DFT (PBEsol) predicts that Ag<sub>As</sub><sup>×</sup> (4-fold site) in Ba<sub>2</sub>Ag<sub>4</sub>BiAs<sub>3</sub> in P-4m2 (30-atom cell, from the pure elements) (remark: doubtful) has an E<sub>form</sub> of 0.25 eV.

HSE06 hybrid DFT gives a neutral Se-on-Te antisite in Ge4S2SeTe in R3m (32-atom cell, from the pure elements) (remark: doubtful: it includes the strain energy of another functional's geometry) an E<sub>form</sub> of -0.35 eV.

vdW-DF-cx predicts that Ge<sub>Si</sub><sup>×</sup> in Ge<sub>3</sub>Si in P2<sub>1</sub>/m (32-atom cell, Ge-rich) (remark: doubtful: it includes the strain energy of another functional's geometry) has an E<sub>form</sub> of 0.19 eV.

r²SCAN+SOC gives V<sub>Al</sub><sup>×</sup> (site 1 of 2) in BaPtAl<sub>2</sub> in R3m (32-atom cell, from the pure elements) (remark: doubtful: it includes the strain energy of another functional's geometry) an E<sub>form</sub> of 1.66 eV.

DFT (PBEsol) gives O<sub>i</sub><sup>×</sup> in La<sub>2</sub>Ru<sub>3</sub>Co in R-3m (24-atom cell, from the pure elements) an E<sub>form</sub> of -2.21 eV.

PET-OMat-S (machine-learned potential) gives a neutral U vacancy in U2AsN2 in P-3m1 (30-atom cell, from the pure elements) an E<sub>form</sub> of 4.64 eV.

r2SCAN meta-GGA predicts that Li<sub>i</sub><sup>×</sup> in CsICl<sub>6</sub> in R-3m (32-atom cell, from the pure elements) (remark: doubtful: the cell's symmetry or starting geometry may have kept it from a lower structure) has an E<sub>form</sub> of -2.45 eV.

MACE-MPA-0 (machine-learned potential) gives a neutral Al vacancy (next to 3 N) in GaAlNAs in Cm (36-atom cell, from the pure elements) (remark: doubtful: it relaxed to a cell whose proportions differ from the given one's by over 8%) an E<sub>form</sub> of 3.71 eV.

HSE06 hybrid DFT predicts that V<sub>In</sub><sup>×</sup> (next to 12 In) in In<sub>7</sub>Al in Fm-3m (32-atom cell, Al-rich) (remark: doubtful: it includes the strain energy of another functional's geometry) has an E<sub>form</sub> of -0.06 eV.

PET-OMAD-S (machine-learned potential) predicts that V<sub>N</sub><sup>×</sup> in Ca<sub>2</sub>La<sub>4</sub>As<sub>3</sub>N<sub>2</sub> in I4/mmm (33-atom cell, from the pure elements) has an E<sub>form</sub> of 2.55 eV.

PET-MAD-S 1.6 (machine-learned potential) gives Se<sub>Te</sub><sup>×</sup> (next to 1 Hf and 2 Ta) in HfTaSe<sub>2</sub>Te<sub>2</sub> in P-1 (24-atom cell, from the pure elements) (remark: doubtful: it includes the strain energy of another functional's geometry) an E<sub>form</sub> of -0.83 eV.

DFT (PBEsol) gives V<sub>Pd</sub><sup>×</sup> (site 2 of 2) in CaPd<sub>6</sub>In<sub>6</sub> in C2/m (26-atom cell, from the pure elements) an E<sub>form</sub> of 1.61 eV.

HSE06 hybrid DFT predicts that a neutral Al vacancy in Sc3In2Al in P4/mmm (24-atom cell, from the pure elements) (remark: doubtful: it includes the strain energy of another functional's geometry) has an E<sub>form</sub> of 2.22 eV.

HSE06 hybrid DFT predicts that a neutral Cu interstitial in CsBiO2 in C2/c (32-atom cell, from the pure elements) has an E<sub>form</sub> of 1.84 eV.

HSE06 hybrid DFT predicts that a neutral Sn-on-Cu antisite (site 2 of 6) in NiCu11Sn4 in Pmm2 (32-atom cell, from the pure elements) (remark: doubtful: it includes the strain energy of another functional's geometry) has an E<sub>form</sub> of 1.36 eV.

PET-OMAD-S (machine-learned potential) predicts that Ti<sub>i</sub><sup>×</sup> in tantalum(V) oxide in Cmmm (28-atom cell, from the pure elements) has an E<sub>form</sub> of 0.47 eV.

AM05 gives V<sub>N</sub><sup>×</sup> (site 6 of 6) in Sc<sub>3</sub>GaAl<sub>2</sub>N<sub>6</sub> in Pm (24-atom cell, from the pure elements) (remark: doubtful: it includes the strain energy of another functional's geometry) an E<sub>form</sub> of 3.30 eV.

PET-MAD-S 1.6 (machine-learned potential) predicts that V<sub>Al</sub><sup>×</sup> (site 1 of 3) in Y<sub>2</sub>RhAl<sub>8</sub> in P4/mmm (33-atom cell, from the pure elements) has an E<sub>form</sub> of 1.34 eV.

HSE06 hybrid DFT predicts that V<sub>Al</sub><sup>×</sup> (site 4 of 5) in ZnGa<sub>3</sub>Al<sub>12</sub> in P4/mmm (32-atom cell, from the pure elements) (remark: doubtful: it includes the strain energy of another functional's geometry) has an E<sub>form</sub> of 0.16 eV.

DFT (PBEsol) gives V<sub>Sc</sub><sup>×</sup> (3-fold site) in Sc<sub>4</sub>SeS<sub>2</sub> in R-3m (28-atom cell, from the pure elements) an E<sub>form</sub> of 2.34 eV.

r²SCAN+rVV10 gives V<sub>S</sub><sup>×</sup> (next to 1 Cd, 1 Mg and 2 Zn) in MgCdZn<sub>4</sub>S<sub>6</sub> in R3 (48-atom cell, from the pure elements) an E<sub>form</sub> of 3.42 eV.

r2SCAN meta-GGA gives a neutral Hg interstitial in Cd5Hg2Se7 in P1 (28-atom cell, from the pure elements) an E<sub>form</sub> of 2.06 eV.

DFT (PBEsol) predicts that Ga<sub>i</sub><sup>×</sup> in ScCu<sub>3</sub>Ga<sub>2</sub> in P6<sub>3</sub>/mmc (36-atom cell, from the pure elements) has an E<sub>form</sub> of 1.21 eV.

DFT (PBEsol) gives V<sub>Y</sub><sup>×</sup> (20-fold site) in YRh<sub>2</sub>Pt in C2/m (36-atom cell, from the pure elements) an E<sub>form</sub> of 5.91 eV.

PET-OMAD-S (machine-learned potential) gives a neutral Se-on-S antisite (site 2 of 4) in Zn2SSe in Cm (32-atom cell, from the pure elements) an E<sub>form</sub> of 0.30 eV.

HSE06 hybrid DFT gives As<sub>P</sub><sup>×</sup> (site 3 of 4) in InGa<sub>7</sub>P<sub>7</sub>As in Cm (32-atom cell, from the pure elements) an E<sub>form</sub> of 0.14 eV.

DFT (PBEsol) gives a neutral S interstitial in NbS2F2 in P-1 (30-atom cell, from the pure elements) (remark: doubtful: it includes the strain energy of another functional's geometry) an E<sub>form</sub> of 1.71 eV.

DFT (PBEsol) gives Sb<sub>P</sub><sup>×</sup> (site 2 of 2) in Ga<sub>7</sub>P<sub>2</sub>As<sub>2</sub>Sb<sub>3</sub> in Cm (28-atom cell, from the pure elements) (remark: doubtful: it relaxed to a cell whose proportions differ from the given one's by over 8%) an E<sub>form</sub> of 0.57 eV.

DFT (PBEsol) gives Rh<sub>Mn</sub><sup>×</sup> in HfMnIrRh in F-43m (32-atom cell, from the pure elements) an E<sub>form</sub> of 0.65 eV.

r²SCAN+D3(BJ) gives Vac<sub>F</sub><sup>×</sup> (3-fold site) in V<sub>2</sub>OF<sub>4</sub> in P-1 (28-atom cell, from the pure elements) an E<sub>form</sub> of 6.19 eV.

HSE06 hybrid DFT gives a neutral O interstitial in SrMgS2O8 in R-3 (48-atom cell, from the pure elements) an E<sub>form</sub> of 2.94 eV.

r²SCAN+D3(BJ)-ATM predicts that V<sub>B</sub><sup>×</sup> in RbZn<sub>2</sub>BO<sub>3</sub>Br<sub>2</sub> in R32 (36-atom cell, from the pure elements) (remark: doubtful: it includes the strain energy of another functional's geometry) has an E<sub>form</sub> of 11.16 eV.